Formula, Space group, Theory, Computed smallest vertical QP gap minus fundamental QP gap (G₀W₀ without e–h interaction) [eV]
NaCaTiTaO6, Pc, G0W0 from r²SCAN, 0.03
Na1 S1 Sb1 Se1, #9, G0W0 from r²SCAN, 0.06
O44 Sn23, #10, G0W0 from r²SCAN, 1.38
As10 O12 S12, #166, G0W0 from r²SCAN, 0.10
As8 O12 S10, #8, G0W0 from r²SCAN, 0.00
SrHg3Ti4O12, Im-3, G0W0 from r²SCAN, 0.00
Al1 C4 N14 Na1 O1 Si6, #4, G0W0 from r²SCAN, 0.00
alpha-silicon nitride, #159, G0W0 from r²SCAN, 0.07